Computed values

* MFM capacitor at V = 0 (film: Pca21 Hf$_{0.5}$Zr$_{0.5}$O$_{2}$ (001), both electrodes: TiN (111) with Ti termination), 8 cation planes thick, ordered alloy, rock-salt TiN strained to fit the film, abrupt single-domain model, polarization counted from cubic fluorite, with Zr in place of all the outermost cations at its top interface, at the top electrode: TASK on r²SCAN+rVV10 geometries (remark: the same calculation in r2SCAN+rVV10 missed its lab check; electrons in the film probably pin an interface's barrier; includes any change in the interface's bonding) ΔΦ$_{B}$ for electrons (P away from electrode − P toward electrode) 0.80 eV
* zero-bias MIM junction of FE Hf$_{0.5}$Zr$_{0.5}$O$_{2}$(001) (Pca2_1) with Mo(110) on both sides, 8 cation planes thick, ordered alloy, bcc Mo strained to fit the film, abrupt single-domain model, polarization counted from cubic fluorite, with Ta in place of all the outermost cations and 1/2 O added for each outermost cation at its top interface, at the bottom electrode: RPBE on r²SCAN+rVV10 geometries (remark: the same calculation in r2SCAN+rVV10 missed its lab check; includes any change in the interface's bonding) ΔΦ$_{B}$ for electrons (P away from electrode − P toward electrode) 0.09 eV
* a shorted capacitor of polar (Pca21) Hf0.5Zr0.5O2 (001) between W(110) electrodes, 8 cation planes thick, ordered alloy, bcc W strained to fit the film, abrupt single-domain model, polarization counted from cubic fluorite, with Sr in place of all the outermost cations and 1 O removed for each outermost cation at its top interface, at the bottom electrode: r²SCAN+rVV10 (remark: this method missed its lab check; includes any change in the interface's bonding) ΔΦ$_{B}$ for electrons (P away from electrode − P toward electrode) -0.18 eV, effective screening length -0.012 Å
* a shorted capacitor of polar (Pca21) Hf0.5Zr0.5O2 (001) between Co-ended CoSi2(001) electrodes, 8 cation planes thick, ordered alloy, fluorite-type CoSi2 strained to fit the film, abrupt single-domain model, polarization counted from cubic fluorite: r²SCAN+rVV10 (remark: this method missed its lab check; the electrode is strained by up to 5.1%; includes any change in the interface's bonding) ΔΦ$_{B}$ for electrons (P away from electrode − P toward electrode) -1.59 eV, effective screening length -0.097 Å